[DFT-HSE06] TiTaSi (P4/nmm), (100) surface, 10.7 Å film: vacuum work function = 4.05 eV